DFT results

V2O3F3 (space group P1) / r2SCAN+U shifted to the HSE06 gap / direct absorption onset at α = 1 μm⁻¹ 2.83 eV / theoretical absorption onset relative to the band gap 0.01 eV / direct absorption onset at α = 10 μm⁻¹ 3.11 eV / optical absorption coefficient for vertical transitions at a wavelength of 589 nm 0.00 per μm / ideal solar cell efficiency for a 0.5 μm thick absorber with direct absorption only 6.4 %
ZnGa2S4 (space group P-42m) / r2SCAN / Zn 3d orbital occupancy per atom 10 / VBM-referenced center of mass of the occupied Zn 3d partial DOS -6.06 eV / Ga 4s orbital occupancy per atom 1.0 / VBM-referenced center of mass of the occupied Ga 4s partial DOS -7.46 eV / Ga 4p orbital occupancy per atom 1.7 / S 3p orbital occupancy per atom 4.7